Crystal	Case	Theory	Remark	Result
Si(111), with one H on each top Si atom	etch step Cl2(g) → Cl (on a further Si) + Cl (on a further Si), with the surface's Si-Si and Si-Si parted (the first reaction of Cl2 near the Si-Si back bond of (*Si)SiCl3; once the site has reacted with 2 HCl), 1.15 nm² cell	r²SCAN+rVV10	not checked against measurements	E_ads before reaction (negative = bound) -0.25 eV; reaction energy referenced to the separated reactants -0.84 eV
α-cristobalite SiO2(101) with 4.9 single silanols per nm²	reaction O-H* + NbF5 → O-NbF4* + HF (first ligand exchange), 1.63 nm² cell	HSE06-D3(BJ)//r²SCAN+rVV10 with a CCSD(T) cluster correction	not checked against measurements	adsorption energy E_ads of the reactant (negative = exothermic) -1.31 eV; reaction energy with reactants and products at infinite separation -0.27 eV; E(adsorbed products before desorption) − E(separated reactants) -1.17 eV; energy cost of releasing the product molecule from the surface into the gas phase 0.90 eV